{"formula": "tetragonal AgAu₅Sb", "sg": "No. 123", "case": "substitutional As impurity at the Sb site, 1 in 4", "xc": "MS-B86bl", "near-Fermi-level density of states (DOS, window half-width ≈ 0.4 eV) [states/eV per atom]": 0.372}
{"formula": "orthorhombic CuIrLa₂Mg₄", "sg": "No. 38", "case": "neutral Ir antisite on the Mg site (next to 1 Cu, 2 Ir, 5 La and 4 Mg), 24-atom cell", "xc": "PBEsol", "near-Fermi-level density of states (DOS, window half-width ≈ 0.4 eV) [states/eV per atom]": 0.606}
{"formula": "tetragonal GeIr₃", "sg": "No. 140", "case": "substitutional Ru impurity at the Ir site (12-fold site), 16.7% Ru", "xc": "HSE06", "near-Fermi-level density of states (DOS, window half-width ≈ 0.4 eV) [states/eV per atom]": 0.451}
{"formula": "tetragonal Cd₃In", "sg": "No. 123", "case": "under +0.8% of biaxial strain in the (001) plane", "xc": "HSE06", "near-Fermi-level density of states (DOS, window half-width ≈ 0.4 eV) [states/eV per atom]": 0.289}